Computed values

Formula; System; Method; d(Ni–N) of the new bond in the first product [Å]; Mayer bond order of the new Ni-N bond in the first product; Hirshfeld partial charge on the Ni atom of the first product [e]; H-C distance (new bond, second product) [Å]; MBO of the newly formed H–C bond in product 2
gas-phase protolysis Ni(EtCp)2 + N2H4 → Ni(NH2NH)(EtCp) + EtCpH; EtCpH: 1-ethylcyclopentadiene; ωB97X-D3(BJ); 1.85; 1.46; 0.09; 1.11; 0.92